DFT results

Formula  Symmetry  Theory  Result
TlPu(SO$_4$)$_2$  C2/m  HSE  computed band gap 3.7 eV
hafnium(IV) oxide (HfO$_2$)  C2/m  r²SCAN  conduction-band effective mass 2.30 m_0
C23H14N2  P21  HSE  computed band gap 2.5 eV
C$_4$H$_{12}$Co$_2$N$_2$O$_8$P$_2$  P$\bar{1}$  r²SCAN+U+rVV10 shifted to the HSE06 gap  photon energy at which the direct absorption coefficient reaches 1 μm⁻¹ 5.25 eV; computed excess of the optical onset over the energy gap 0.11 eV; photon energy at which the direct absorption coefficient reaches 10 μm⁻¹ 6.45 eV; α$_{direct}$ at λ = 589 nm 0.00 per μm; photovoltaic efficiency limit of a 0.5 μm film from direct optical transitions 0.0 %